Calculated properties

Q: What does r²SCAN+U give for BiNiO3 (P212121)?
A: The total magnetic moment per atom is 0.00 Bohr magnetons per atom.

Q: What does DFT (r2SCAN) give for InAlO3 (P63/mmc)?
A: The bulk modulus B is 208 GPa.

Task: estimate the DFT (r2SCAN) result for the (10-11) face of ordered PbZr$_{0.75}$Ti$_{0.25}$O$_{3}$ (R3m, rhombohedral) (remark: may be polar).
Answer: specific surface energy 1.53 J m⁻²

Q: What does DFT (r2SCAN) give for As1 Cu1 P1 Sc1 Zn1 (P3m1, trigonal)?
A: The bulk modulus B is 98 GPa.

Task: estimate the r²SCAN+rVV10 result for the (1 0 1) face of Al1 Li1 Si1 Te4 (Pm, monoclinic) (remark: may be polar).
Answer: specific surface energy 0.41 J m⁻²

Q: What does hybrid DFT (HSE06) give for B2 Fe1 O4 (I-4, tetragonal)?
A: The total magnetic moment per atom is 0.00 Bohr magnetons per atom.

Task: estimate the r²SCAN+U result for Al1 Cr1 O3 (R3c, rhombohedral) (temperature: 600) (remark: without scattering by spins).
Answer: maximum directional κ$_{L}$ at 600 K from the r2SCAN+U phonon Boltzmann transport equation 14.56 W/mK, κ$_{l}$,avg (600 K, isotopically pure, BTE, r²SCAN+U) 13.73 W/mK, κ$_{ph}$,a (600 K, r2SCAN+U BTE) 13.25 W/mK, lattice thermal conductivity along the b axis at 600 K (BTE, r2SCAN+U) 13.25 W/mK and r²SCAN+U Boltzmann transport lattice thermal conductivity κ$_{lat}$ along [001] at 600 K 14.56 W/mK

Q: What does Boltzmann equation in r²SCAN+U give for CaCu3O4 (Pm-3n)?
A: The off-diagonal share of the phonon thermal conductivity at 300 K in an r2SCAN+U BTE calculation is 4.13 % and the average frequency-normalised phonon broadening at 300 K from r2SCAN+U Boltzmann transport calculations is 1.13 %.